Computed values

[PET-OMAD-S (machine-learned potential)] beta-CsSiH3: volume = 19.4 Å³ per atom
[PBEsol] MgCd2Zn3Te6 (P3m1): bulk modulus = 44 GPa
[HSE06] CrNi2Ag (P4/mmm), under 2.5 GPa: volume = 12.1 Å³ per atom
[SCAN+rVV10] In3AlP3As (Amm2), +1.2% biaxial strain in the (010) plane: calculated smallest direct gap = 1.124 eV
[r²SCAN] V5Ni (P2/m), biaxially strained by +1.5% in the (001) plane: longest distance from Ni to its first shell of neighbours = 3.041 Å
[SevenNet-0+D3(BJ) (machine-learned potential)] CuCdI3 (C2/m): lowest optical phonon at the zone centre (negative if imaginary) = 21.68 cm⁻¹
[WC] rock-salt scandium monoselenide, biaxially strained by +2% in the (001) plane, cell otherwise fixed: calculated band gap = 0.00 eV
[LAK] Sn2Si (Imma): density of states within about 0.2 eV of the Fermi level = 0.055 states/eV per atom
[r²SCAN] TaRu2Si (P4/mmm), fixed WRu2Si cell: density of states within about 0.2 eV of the Fermi level = 0.680 states/eV per atom, mean Fermi velocity = 4.998 10⁵ m/s
[r²SCAN] Y3CuSnS7 (P63) (remark: without LO-TO splitting): highest zone-center phonon = 388 cm⁻¹
[LDA] ordered K0.4Li0.6I (C2/m): transverse speed of sound in a polycrystal = 1.293 km/s, elastic Debye temperature = 137.2 K
[r2SCAN+D3(BJ)-ATM] K3Ca2F7 (I4/mmm): lowest optical phonon at the zone centre (negative if imaginary) = -38.54 cm⁻¹, mean electronic relative permittivity = 1.958, long-wavelength refractive index (mean over directions) = 1.399, birefringence (extraordinary less ordinary index) = 0.003
[HSE06+BSE] ordered Mg0.5Zn0.5O (P4/mmm), +1.5% uniaxial strain parallel to [110]: refractive index at 589 nm with excitons = 2.040
[PBEsol] ZrRuNiIn (F-43m): density of states within about 0.2 eV of the Fermi level = 0.736 states/eV per atom, mean Fermi velocity = 3.595 10⁵ m/s, Drude plasma energy (mean over directions) = 4.408 eV, resistivity times mean free path, ρλ (mean over directions) = 10.02 10⁻¹⁶ Ω m²
[BEEF-vdW] La4SnPb3O4 (I4mm): energy of mixing from LaSnO and LaPbO in the P4/nmm structure = 1.768 meV/atom
[r²SCAN] RuNi2Al3 (P4/mmm): volume = 12.3 Å³ per atom